{"compound": "ordered Ga0.5Al0.5Sb0.5As0.5", "space_group": "R3m", "method": "PBEsol", "mean electron effective mass [m_e]": 0.08}
{"compound": "Li2Nb4O11", "space_group": "C2/m", "method": "PBE+D3(BJ)", "remark": "doubtful", "mean electron effective mass [m_e]": 1.34}
{"compound": "LaScNb2O8", "space_group": "I-4", "system": "+3% [001] uniaxial strain, lateral dimensions fixed", "method": "PBE", "remark": "doubtful", "mean electron effective mass [m_e]": 2.02}
{"compound": "anti-bixbyite Be3P2", "method": "r2SCAN", "mean electron effective mass [m_e]": 0.30}
{"compound": "ordered HfSn0.5Si0.5O4", "space_group": "I-4m2", "method": "r2SCAN", "mean electron effective mass [m_e]": 0.58}
{"compound": "InGaO3", "space_group": "R3c", "method": "PBEsol", "mean electron effective mass [m_e]": 0.18}
{"compound": "Ga2AlN3", "space_group": "P3m1", "system": "uniaxially strained by -1% along [11-20]", "method": "PBEsol", "mean electron effective mass [m_e]": 0.23}
{"compound": "ordered Mg0.75Cd0.25O", "space_group": "Pm-3m", "system": "in the Mg3NiO4 lattice", "method": "r2SCAN", "mean electron effective mass [m_e]": 0.33}
{"compound": "NaBiSSe", "space_group": "R3m", "method": "PBE", "mean electron effective mass [m_e]": 0.20}
{"compound": "ordered Sn0.2Ge0.1Si0.7", "space_group": "Imm2", "method": "MS2", "remark": "doubtful: the gap is so narrow that the bands may be inverted", "mean electron effective mass [m_e]": 0.32}
{"compound": "InPO3", "space_group": "R3m", "method": "rev-vdW-DF2", "mean electron effective mass [m_e]": 0.18}
{"compound": "ordered YIn0.5Ga0.5O3", "space_group": "P-6m2", "system": "under biaxial strain of +0.5% in the (10-10) plane", "method": "PBEsol", "mean electron effective mass [m_e]": 0.37}
{"compound": "CuAlAsCl", "space_group": "R3m", "system": "(0001)-plane biaxial strain: +2.4%, cell clamped out of plane", "method": "vdW-DF-cx", "mean electron effective mass [m_e]": 0.18}
{"compound": "ordered Mg0.25Zn0.75O", "space_group": "I-42m", "method": "r2SCAN", "mean electron effective mass [m_e]": 0.25}
{"compound": "ordered Sn0.5Ge0.25Si0.25O2", "space_group": "C2/m", "method": "PBEsol", "mean electron effective mass [m_e]": 0.23}
{"compound": "BaPb2Ti3O9", "space_group": "Cmmm", "method": "PBE", "remark": "doubtful", "mean electron effective mass [m_e]": 0.65}